DFT results

| Formula | Space group | Theory | Result |
|---|---|---|---|
| BaGe3O9Sr2 | No. 2 | DFT (r2SCAN) | root-mean-square displacement of germanium atoms along a at 298 K 0.081 Å; b-axis RMS displacement of Ge at 298 K 0.081 Å; rms thermal displacement of Ge atoms parallel to c at 298 K 0.079 Å; root-mean-square displacement of oxygen atoms along a at 298 K 0.108 Å; b-axis RMS displacement of O at 298 K 0.106 Å; rms thermal displacement of O atoms parallel to c at 298 K 0.099 Å |
| Ga3InN4 | No. 8 | DFT (r2SCAN) | root-mean-square displacement of indium atoms along a at 298 K 0.065 Å; b-axis RMS displacement of In at 298 K 0.065 Å; rms thermal displacement of In atoms parallel to c at 298 K 0.064 Å; root-mean-square displacement of gallium atoms along a at 298 K 0.061 Å; b-axis RMS displacement of Ga at 298 K 0.061 Å; rms thermal displacement of Ga atoms parallel to c at 298 K 0.061 Å |
| Nb2O6Sn | No. 15 | DFT (r2SCAN) | root-mean-square displacement of oxygen atoms along a at 298 K 0.085 Å; b-axis RMS displacement of O at 298 K 0.087 Å; rms thermal displacement of O atoms parallel to c at 298 K 0.085 Å |
| monoclinic Al3B4NdO12 | No. 15 | DFT (r2SCAN) | root-mean-square displacement of boron atoms along a at 298 K 0.065 Å; b-axis RMS displacement of B at 298 K 0.059 Å; rms thermal displacement of B atoms parallel to c at 298 K 0.068 Å; root-mean-square displacement of oxygen atoms along a at 298 K 0.074 Å; b-axis RMS displacement of O at 298 K 0.068 Å; rms thermal displacement of O atoms parallel to c at 298 K 0.077 Å |
| Ta3SiC | Cmcm | DFT (r2SCAN) | root-mean-square displacement of carbon atoms along a at 298 K 0.060 Å; b-axis RMS displacement of C at 298 K 0.060 Å; rms thermal displacement of C atoms parallel to c at 298 K 0.059 Å |
| BaCuF5 | No. 71 | DFT (r2SCAN) | root-mean-square displacement of fluorine atoms along a at 298 K 0.133 Å; b-axis RMS displacement of F at 298 K 0.132 Å; rms thermal displacement of F atoms parallel to c at 298 K 0.147 Å |
| BaBiO2Cl | Cmcm | DFT (r2SCAN) | root-mean-square displacement of oxygen atoms along a at 298 K 0.097 Å; b-axis RMS displacement of O at 298 K 0.127 Å; rms thermal displacement of O atoms parallel to c at 298 K 0.094 Å; root-mean-square displacement of chlorine atoms along a at 298 K 0.152 Å; b-axis RMS displacement of Cl at 298 K 0.149 Å; rms thermal displacement of Cl atoms parallel to c at 298 K 0.128 Å |
| C8H10O8P2U | No. 14 | r2SCAN+rVV10 | root-mean-square displacement of carbon atoms along a at 298 K 0.116 Å; b-axis RMS displacement of C at 298 K 0.139 Å; rms thermal displacement of C atoms parallel to c at 298 K 0.143 Å; root-mean-square displacement of phosphorus atoms along a at 298 K 0.105 Å; b-axis RMS displacement of P at 298 K 0.131 Å; rms thermal displacement of P atoms parallel to c at 298 K 0.119 Å |
| Lu2O7Ti2 | No. 12 | DFT (r2SCAN) | root-mean-square displacement of lutetium atoms along a at 298 K 0.070 Å; b-axis RMS displacement of Lu at 298 K 0.077 Å; rms thermal displacement of Lu atoms parallel to c at 298 K 0.079 Å; root-mean-square displacement of titanium atoms along a at 298 K 0.081 Å; b-axis RMS displacement of Ti at 298 K 0.082 Å; rms thermal displacement of Ti atoms parallel to c at 298 K 0.072 Å |
| BiO3Sc | No. 161 | DFT (r2SCAN) | rms thermal displacement of Bi atoms parallel to c at 298 K 0.079 Å; √⟨u_⊥c²⟩ of Bi at 298 K 0.089 Å; rms thermal displacement of Sc atoms parallel to c at 298 K 0.076 Å; √⟨u_⊥c²⟩ of Sc at 298 K 0.072 Å; rms thermal displacement of O atoms parallel to c at 298 K 0.091 Å; √⟨u_⊥c²⟩ of O at 298 K 0.093 Å |
| In2S | P31m | r2SCAN+rVV10 | rms thermal displacement of In atoms parallel to c at 298 K 0.159 Å; √⟨u_⊥c²⟩ of In at 298 K 0.153 Å; rms thermal displacement of S atoms parallel to c at 298 K 0.170 Å; √⟨u_⊥c²⟩ of S at 298 K 0.124 Å |
| VNiSi | Pnma | DFT (r2SCAN) | root-mean-square displacement of vanadium atoms along a at 298 K 0.061 Å; b-axis RMS displacement of V at 298 K 0.070 Å; rms thermal displacement of V atoms parallel to c at 298 K 0.064 Å; root-mean-square displacement of nickel atoms along a at 298 K 0.063 Å; b-axis RMS displacement of Ni at 298 K 0.062 Å; rms thermal displacement of Ni atoms parallel to c at 298 K 0.060 Å |